Computed values

transition-state theory on RPBE//r²SCAN+rVV10 predicts that the reaction MoF6 → MoF5* + F* (dissociative adsorption) on clean (111) surface of Ir (slab model with a 1.02 nm² lateral cell) (remark: r2SCAN+rVV10 missed its lab check on barriers; a lower path may exist; other bonds change too) has a log10 of the rate of crossing the barrier in s⁻¹ (from the gas at 1 Torr, per free site, 100 °C) of -17.3, a log10 of the rate of crossing the barrier in s⁻¹ (from the gas at 1 Torr, per free site, 200 °C) of -13.5, a log10 of the rate of crossing the barrier in s⁻¹ (from the gas at 1 Torr, per free site, 300 °C) of -11.0 and a log10 of the rate of crossing the barrier in s⁻¹ (from the gas at 1 Torr, per free site, 400 °C) of -9.2.

transition-state theory on PBEsol with r²SCAN+rVV10's prefactor gives a single Au adatom on the Au(111) surface (remark: the same calculation in r2SCAN+rVV10 missed its lab check on barriers; only a scale, as the barrier is under 3 kT) a rate per path of hopping in the easiest direction (400 °C) of 1.2e+11 s⁻¹.

ωB97M-V//ωB97X-D3(BJ) gives the gas-phase dissociative electron attachment e⁻ + C2HF5 → CHF2CF2⁻ + F (parent molecule: pentafluoroethane) (remark: not checked against measurements) a thermochemical threshold energy at 0 K of 3.74 eV.

LAK on r²SCAN geometries gives an O atom (bonded to 3 In and 1 Ga; to 3 In without the defect; 3.69 Å from the defect) at interstitial H (charge -1; as a hydroxyl; nearest metals In at 2.6 Å, Zn at 2.6 Å, Ga at 3.0 Å, Ga at 3.0 Å and Ga at 3.1 Å) in low-density a-InGaZnO4 (ρ = 5.24 g/cm³) (remark: such values missed their lab check; a learned potential made the glass; metals trap two of the electrons, and in HSE06 such forms are almost never as stable as charge +1) a quadrupole coupling C_Q of ¹⁷O of 2.01 MHz.